MACE-MPA-0 (machine-learned potential) predicts that the (100) face of Cd4HgTe5 in I-4m2 (thickness t = 6.9 Å) has a specific surface energy of 0.16 J m-2.

DFT-LDA predicts that the (001) face of Ca4In2O in I41/amd (thickness t = 6.8 Å) (remark: doubtful: it includes the strain energy of another functional's geometry) has a specific surface energy of 0.82 J m-2.

HISS predicts that the (10-11) face of Yb5Si3 in P63/mcm (thickness t = 7.1 Å) (remark: doubtful: it includes the strain energy of another functional's geometry) has a specific surface energy of 0.83 J m-2.

SCAN+rVV10 gives the (001) face of W4MoSi10 in C2/m (thickness t = 14.8 Å) (remark: doubtful: it includes the strain energy of another functional's geometry) a specific surface energy of 2.60 J m-2.

PET-MAD-S 1.6 (machine-learned potential) gives the (11-20) face of Ru5Rh in P-6m2 (thickness t = 6.7 Å) a specific surface energy of 3.36 J m-2.

r2SCAN+D3(BJ)+SOC gives the (010) surface of BaWN3 in C2/m (7.7 Å film) (remark: doubtful: it includes the strain energy of another functional's geometry) a specific surface energy of 0.90 J m-2.

DFT (r2SCAN) predicts that the (100) face of USbS in P4/nmm (thickness t = 4.0 Å) (remark: doubtful: it includes the strain energy of another functional's geometry) has a specific surface energy of 0.55 J m-2.

MACE-MPA-0 (machine-learned potential) gives the (10-10) surface of V2WB6 in P6/mmm (18.1 Å film) a specific surface energy of 3.04 J m-2.